Computed values

revPBE predicts that rock-salt ScN [Fm-3m] has a longitudinal speed of sound in a polycrystal of 9.664 km/s, a transverse speed of sound in a polycrystal of 5.985 km/s and an elastic Debye temperature of 865.0 K. In the lab, it shows a Debye temperature of 721 K. LDA predicts that ordered Ga0.5Al0.5As0.5Sb0.5 [I2_12_12_1, no. 24] has a longitudinal speed of sound in a polycrystal of 4.860 km/s, a transverse speed of sound in a polycrystal of 2.797 km/s and an elastic Debye temperature of 316.1 K.